Calculated properties

Q³ α-cristobalite SiO2(101) surface (4.9 SiOH nm⁻²), band of the symmetric Si-O stretch of O bonded to C and Si (mixed with the skeletal bend at Si bonded to C and three O; one mode per cell) at the reacting site after the step O-H* + SiPh(OMe)3 → O-SiPh(OMe)2* + MeOH, 1.6 nm² supercell
functional: PBEsol
remark: not checked against measurements; another conformer than in r2SCAN+rVV10; the product may have lower forms
absolute IR intensity A per cell (E-field perpendicular to the surface): 35 km/mol

m-hafnium oxide, interstitial Ag, charge 0, spin 1/2, about C1 symmetry, nucleus: O with 4 Hf at 2.11 to 2.32 Å, 2.9 Å from the atom with the most spin
functional: HSE06
remark: this charge is never the stable one
¹⁷O A-tensor eigenvalue of smallest magnitude: -6.75 MHz
intermediate-magnitude principal value of the ¹⁷O hyperfine tensor: -6.90 MHz
oxygen-17 hyperfine interaction tensor eigenvalue farthest from zero: -28.3 MHz
core-polarisation term of the isotropic ¹⁷O HFCC: 5.25 MHz